| compound | symmetry | theory | remark | excess enthalpy over a mechanical mixture of P4/mmm Al₂PAs and P4/mmm Ga₂PAs [meV atom⁻¹] |
|---|---|---|---|---|
| tetragonal AlGaPAs | I-4m2 | DFT (r2SCAN) | doubtful: the cell and its end members may not have kept one structure | 10.10 |
| tetragonal AlGa₃P₂As₂ | I4/mmm | MACE-MPA-0 (machine-learned potential) | doubtful: the cell and its end members may not have kept one structure | 7.520 |